When a slab model of the (101) surface of TiBi2 (about 9 Å thick, with As for the outermost Bi) is calculated with HSE06 hybrid DFT, the electron work function is 4.14 eV.

We ran GGA-PBEsol on a (100) slab of tetragonal LaRuIrGa2 in I-4m2 (6.5 Å film) and found that its electron work function is 4.11 eV.

We ran r2SCAN meta-GGA on a (110) slab of orthorhombic Cu2HgSiSe2Te2 in Fmm2 (11.8 Å film) and found that its electron work function is 5.43 eV.

When a (110) slab of tetragonal ordered MoGe0.5Si1.5 in P4mm (6.8 Å film) is calculated with rev-vdW-DF2, the electron work function is 4.48 eV.